formula & space group & case & method & V/N [Å³ per atom] \\
\hline
Na$_2$PtS$_2$ & Immm & -0.8% axial strain in the [010] direction & HSE06 & 19.9 \\
Al3SbAs2 & P-3m1 & - & PBEsol & 19.8 \\
W$_6$SnPb & Pm-3 & - & r2SCAN & 17.0 \\
ScHf$_2$VC$_4$ & P2/m & -4.5% biaxial strain parallel to (010) & SevenNet-0 (machine-learned potential) & 11.1 \\
CuSnBi & R-3m & - & LDA & 23.3 \\
BaLuO$_6$I & P312 & - & WC & 16.8 \\
Sn3Pb3S2Te4 & Pm & - & PET-OMat-S (machine-learned potential) & 31.9 \\
TiSn$_3$SSe$_7$ & Pm & - & r2SCAN+D3(BJ) & 24.9 \\
TaGe & Cmmm & - & LDA & 18.4 \\
Hf$_2$Ir$_2$Co$_2$InGa & I-4 & - & PBEsol & 15.3 \\
Y$_3$PdNiCuSi$_3$ & P-6 & +2.4% biaxial strain parallel to (0001) & r2SCAN+rVV10 & 18.0 \\
Pb$_2$ZrO$_4$ & I4/mmm & - & r2SCAN & 15.8 \\